First-principles data

At the HSE06 on r²SCAN geometries level, interstitial fluorine atom at a 90° Shockley partial dislocation in silicon (Fd-3m, cubic) (Burgers vector 1/6⟨112⟩, line along ⟨110⟩, glide plane (111), core structure: glide set, with the single-period reconstruction, one defect per 15.4 Å of line) (remark: the same calculation in r2SCAN missed its lab check; the clean core has a lower form, which was corrected for) shows a binding energy to the dislocation (positive = attractive) at a Fermi level 0.1 eV above the VBM of 0.80 eV and a binding energy to the dislocation (positive = attractive) at a Fermi level 0.98 eV above the VBM of 0.96 eV.
At the DFT-r2SCAN level, O dopant on the As sublattice at the Ga-core Lomer dislocation (pure edge) in gallium arsenide (F-43m, cubic) (Burgers vector 1/2⟨110⟩, line along ⟨110⟩, glide plane (001), core structure: 5/7 ring, one defect per 16.0 Å of line) (remark: this method missed its lab check in Si; the clean dislocation would itself be charged; includes the potential of a charged line, which depends on the cell; the crystal between the cell's cores is strongly sheared) shows an Eb to the dislocation (q = +1, Eb > 0 attractive) of 1.84 eV.